{"formula": "OH/H-terminated Si(100)-(2×1), one OH and one H per dimer with the OH all on one side of the row, with 0.8 OH per nm² replaced by F", "case": "surface area of 1.18 nm² per cell", "xc": "HSE06//r2SCAN+rVV10", "remark": "r2SCAN+rVV10 missed its lab check on level shifts", "vacuum potential energy step change from the unmodified surface, relative to the deep-slab potential [eV]": 0.25}
{"formula": "reconstruction of the F-bearing fluorinated (-111) facet of m-HfO2, with 0.8 O removed per nm² and 2 F put in place of each", "case": "surface area of 1.31 nm² per cell", "xc": "rev-vdW-DF2//r2SCAN+rVV10", "remark": "a rebuilt layer, which a real surface needn't reach", "vacuum potential energy step change from the unmodified surface, relative to the deep-slab potential [eV]": 0.44}